DFT results

When interstitial H in amorphous In-Ga-Mg oxide (In:Ga:Mg = 1:1:1) (mean over samples) is calculated with HSE06 + transition-state theory with r²SCAN prefactors (remark: a learned potential made the glass; the activation energy is too high, to judge by measurements on In-Ga-Zn oxides), the log10 of the defect diffusion coefficient in cm²/s at 100 °C, with the Fermi level at the CBM and trapping at charge -1 is -20.0, the log10 of the defect diffusion coefficient in cm²/s at 200 °C, with the Fermi level at the CBM and trapping at charge -1 is -16.0, the log10 of the defect diffusion coefficient in cm²/s at 300 °C, with the Fermi level at the CBM and trapping at charge -1 is -13.3 and the log10 of the defect diffusion coefficient in cm²/s at 400 °C, with the Fermi level at the CBM and trapping at charge -1 is -11.5.
When amorphous indium tin zinc oxide (In:Sn:Zn = 3:1:2 in atomic ratio) with interstitial hydrogen (realization no. 5 of the 145-atom cell) is calculated with HSE06 (relaxed in HSE06) + transition-state theory with r²SCAN prefactors (remark: a learned potential made the glass; the activation energy is too high, to judge by measurements on In-Ga-Zn oxides), the defect diffusivity at 100 °C in charge state +1, as log10(D in cm²/s) is -17.7, the defect diffusivity at 200 °C in charge state +1, as log10(D in cm²/s) is -14.5, the defect diffusivity at 300 °C in charge state +1, as log10(D in cm²/s) is -12.5 and the defect diffusivity at 400 °C in charge state +1, as log10(D in cm²/s) is -11.1.
We ran DD-PBE0 + transition-state theory with r²SCAN prefactors on interstitial H in amorphous In-W-Zn oxide (In:W:Zn = 3:1:2) (155-atom sample no. 1) (remark: a learned potential made the glass; the activation energy is too high, to judge by measurements on In-Ga-Zn oxides) and found that its defect diffusivity at 100 °C in charge state +1, as log10(D in cm²/s) is -15.6, its defect diffusivity at 200 °C in charge state +1, as log10(D in cm²/s) is -12.7, its defect diffusivity at 300 °C in charge state +1, as log10(D in cm²/s) is -10.8 and its defect diffusivity at 400 °C in charge state +1, as log10(D in cm²/s) is -9.6.
We ran HSE06 (relaxed in HSE06) + transition-state theory with r²SCAN prefactors on amorphous indium tin zinc oxide (In:Sn:Zn = 1:1:1 in atomic ratio) with interstitial hydrogen (realization no. 1 of the 150-atom cell) (remark: a learned potential made the glass; the activation energy is too high, to judge by measurements on In-Ga-Zn oxides) and found that its defect diffusivity at 100 °C in charge state +1, as log10(D in cm²/s) is -21.3, its defect diffusivity at 200 °C in charge state +1, as log10(D in cm²/s) is -17.1, its defect diffusivity at 300 °C in charge state +1, as log10(D in cm²/s) is -14.4 and its defect diffusivity at 400 °C in charge state +1, as log10(D in cm²/s) is -12.6.
When H_i defect in amorphous In-Zn oxide, cation ratio In:Zn = 1:2 (average of all samples) is calculated with HISS + transition-state theory with r²SCAN prefactors (remark: a learned potential made the glass; the activation energy is too high, to judge by measurements), the log10 of the defect diffusion coefficient in cm²/s at 100 °C, with the Fermi level at the CBM and trapping at charge -1 is -17.9, the log10 of the defect diffusion coefficient in cm²/s at 200 °C, with the Fermi level at the CBM and trapping at charge -1 is -14.3, the log10 of the defect diffusion coefficient in cm²/s at 300 °C, with the Fermi level at the CBM and trapping at charge -1 is -11.9 and the log10 of the defect diffusion coefficient in cm²/s at 400 °C, with the Fermi level at the CBM and trapping at charge -1 is -10.3.
We ran r²SCAN + transition-state theory on interstitial H in amorphous InGaZnO4 of low density (4.75 g/cm³) (168-atom sample no. 6) (remark: a learned potential made the glass; the activation energy is too high, to judge by measurements) and found that its log10 of the defect diffusion coefficient in cm²/s at 100 °C, with the Fermi level at the CBM and trapping at charge -1 is -19.5, its log10 of the defect diffusion coefficient in cm²/s at 200 °C, with the Fermi level at the CBM and trapping at charge -1 is -15.9, its log10 of the defect diffusion coefficient in cm²/s at 300 °C, with the Fermi level at the CBM and trapping at charge -1 is -13.4 and its log10 of the defect diffusion coefficient in cm²/s at 400 °C, with the Fermi level at the CBM and trapping at charge -1 is -11.7.
We ran DD-PBE0 + transition-state theory with r²SCAN prefactors on H_i defect in amorphous Ga-Zn oxide, cation ratio Ga:Zn = 2:1 (realization no. 7 of the 168-atom cell) (remark: a learned potential made the glass; the activation energy is too high, to judge by measurements) and found that its defect diffusivity at 100 °C in charge state +1, as log10(D in cm²/s) is -15.6, its defect diffusivity at 200 °C in charge state +1, as log10(D in cm²/s) is -12.9, its defect diffusivity at 300 °C in charge state +1, as log10(D in cm²/s) is -11.2 and its defect diffusivity at 400 °C in charge state +1, as log10(D in cm²/s) is -9.9.
When amorphous indium gallium zinc oxide (In:Ga:Zn = 2:1:3 in atomic ratio) with interstitial hydrogen (realization no. 3 of the 162-atom cell) is calculated with HSE06 (relaxed in HSE06) + transition-state theory with r²SCAN prefactors (remark: a learned potential made the glass; the activation energy is too high, to judge by measurements), the defect diffusivity at 100 °C in charge state +1, as log10(D in cm²/s) is -16.4, the defect diffusivity at 200 °C in charge state +1, as log10(D in cm²/s) is -13.2, the defect diffusivity at 300 °C in charge state +1, as log10(D in cm²/s) is -11.0 and the defect diffusivity at 400 °C in charge state +1, as log10(D in cm²/s) is -9.6.
We ran r²SCAN + transition-state theory on interstitial H in amorphous In-Ga-Zn oxide (In:Ga:Zn = 3:2:1) (174-atom sample no. 2) (remark: a learned potential made the glass; the activation energy is too high, to judge by measurements) and found that its log10 of the defect diffusion coefficient in cm²/s at 100 °C, with the Fermi level at the CBM and trapping at charge -1 is -15.5.
When interstitial H in amorphous In-Ga-Zn oxide (In:Ga:Zn = 1:2:1) (171-atom sample no. 2) is calculated with HSE06 + transition-state theory with r²SCAN prefactors (remark: a learned potential made the glass; the activation energy is too high, to judge by measurements), the defect diffusivity at 100 °C in charge state +1, as log10(D in cm²/s) is -19.0, the defect diffusivity at 200 °C in charge state +1, as log10(D in cm²/s) is -15.4, the defect diffusivity at 300 °C in charge state +1, as log10(D in cm²/s) is -13.1 and the defect diffusivity at 400 °C in charge state +1, as log10(D in cm²/s) is -11.5.
We ran HSE06 + transition-state theory with r²SCAN prefactors on V_O in amorphous Ga-Zn-O (Ga:Zn = 1:5 at. ratio) (average of all samples) (remark: a learned potential made the glass; not checked against measurements) and found that its log10 of the defect diffusion coefficient in cm²/s at 100 °C, with the Fermi level at the CBM and trapping at charge 0 is -24.8.
When H_i defect in amorphous In-Sn oxide, cation ratio In:Sn = 9:1 (realization no. 3 of the 153-atom cell) is calculated with r²SCAN + transition-state theory (remark: a learned potential made the glass; the activation energy is too high, to judge by measurements on In-Ga-Zn oxides), the defect diffusivity at 100 °C in charge state +1, as log10(D in cm²/s) is -17.6, the defect diffusivity at 200 °C in charge state +1, as log10(D in cm²/s) is -14.0, the defect diffusivity at 300 °C in charge state +1, as log10(D in cm²/s) is -11.7 and the defect diffusivity at 400 °C in charge state +1, as log10(D in cm²/s) is -10.1.
When interstitial H in amorphous Ga-Zn oxide (Ga:Zn = 1:2) (156-atom sample no. 3) is calculated with HISS + transition-state theory with r²SCAN prefactors (remark: a learned potential made the glass; the activation energy is too high, to judge by measurements), the log10 of the defect diffusion coefficient in cm²/s at 100 °C, with the Fermi level at the CBM and trapping at charge -1 is -21.8, the log10 of the defect diffusion coefficient in cm²/s at 200 °C, with the Fermi level at the CBM and trapping at charge -1 is -17.4, the log10 of the defect diffusion coefficient in cm²/s at 300 °C, with the Fermi level at the CBM and trapping at charge -1 is -14.5 and the log10 of the defect diffusion coefficient in cm²/s at 400 °C, with the Fermi level at the CBM and trapping at charge -1 is -12.5.